DFT results

At the LDA level, NbWO4 (space group No. 65) shows a density of states within about 0.2 eV of the Fermi energy of 0.462 states/eV per atom. According to PBE, hafnium zirconate (space group No. 88) (uniaxially strained by +1.6% along [001]) (remark: doubtful) has a harmonic mean of the directional hole effective masses of 1.316 m_e. At the PBE level, CaMgNH (space group No. 119) shows a harmonic mean of the directional hole effective masses of 1.069 m_e. At the rVV10 level, WRe3S4Te4 (space group No. 156) shows a mean atomic volume of 21.9 Å³/atom. According to PBE, VTaC2 (space group No. 166) (uniaxially strained by +2.25% along [0001]) has a density of states within about 0.2 eV of the Fermi energy of 0.421 states/eV per atom, a Fermi velocity averaged over the Fermi surface of 4.765 10⁵ m/s, a strain energy per atom of 7.522 meV per atom and a tension-positive uniaxial stress of 10.54 GPa. According to PBEsol, FePt2Ni (space group P4/mmm) has a mean atomic volume of 13.2 Å³/atom. Experiment gives CuSe (P63/mmc) a formation enthalpy of -0.205 eV/atom (298 K). According to revTPSS, cupric selenide (space group No. 216) has an enthalpy of formation of 0.01 eV per atom. According to PBEsol, PdAl (space group No. 166) (fixed AuAl cell) has a ΘD (elastic) of 270.4 K. According to MACE-MPA-0 (machine-learned potential), Mg5HgO6 (space group No. 10) has a bulk modulus B of 139 GPa. When unstrained TiO2 (rutile, P42/mnm) is measured, the band gap is 3.0 eV (bulk). At the PBEsol level, rutile titanium(IV) oxide (sheared by +1.8% between the [110] and [001] axes) shows a calculated E_gap of 1.85 eV. At the vdW-DF2 level, InGa2B3N6 (space group No. 156) shows an electron band mass of 0.53 m_e. At the PBEsol level, In3Ga3PAs5 (space group No. 25) (uniaxially strained by -0.75% along [001]) shows a strain energy per atom of 0.264 meV per atom and a tension-positive uniaxial stress of -0.413 GPa. According to PBE+D3+SOC, silver subfluoride (Ag2F) (space group P-3m1) has a total DOS at the Fermi energy of 0.123 states/eV per atom. According to r²SCAN, SrPbHf2O6 (space group No. 123) (remark: doubtful) has an electron band mass of 0.82 m_e. According to HSE03, SiGe7 (space group No. 156) has a calculated E_gap of 0.57 eV. According to PBEsol, lithium orthotellurate (space group No. 148) (+3.6% isotropic strain within the (0001) plane) (remark: doubtful) has a harmonic mean of the directional hole effective masses of 6.901 m_e. At the LDA level, Co7AuIn4 (space group P2/m) shows a density of states within about 0.4 eV of the Fermi energy of 1.301 states/eV per atom, a near-EF spin polarization of -53.63 % and a maximum spin magnetic moment on a single atom of 1.755 Bohr magnetons. At the r²SCAN+rVV10 level, HfZrTiN3 (space group No. 156) (+2.25% isotropic strain within the (0001) plane) shows a density of states within about 0.2 eV of the Fermi energy of 0.343 states/eV per atom. According to LDA, ZnCdC2O6 (space group No. 148) has a calculated smallest valence-to-conduction band gap at the same k-point of 4.007 eV. According to PET-OMat-S (machine-learned potential), AlBNP (space group P3m1) (-2% biaxial strain in the (0001) plane) has a lowest q = 0 optical phonon frequency ν_opt (minus sign if imaginary) of 195.9 1/cm. At the PBE level, Ca2FeRh4C4 (space group No. 69) shows a maximum spin magnetic moment on a single atom of 0.670 Bohr magnetons. At the r²SCAN+rVV10 level, GaBNAs (space group No. 156) (fixed GaBNP cell) shows a density of states within about 0.2 eV of the Fermi energy of 0.233 states/eV per atom and a Fermi velocity averaged over the Fermi surface of 9.999 10⁵ m/s. According to LDA, 1T-hafnium(IV) sulfide (space group No. 164) (+2% isotropic strain within the (0001) plane) has a strain energy per atom of 8.256 meV per atom and an avg. in-plane stress (+ = tension) of 3.300 GPa. At the r²SCAN level, Bi2ScAlO6 (space group No. 123) (under 4 GPa) shows a volumetric change of -2.072 %.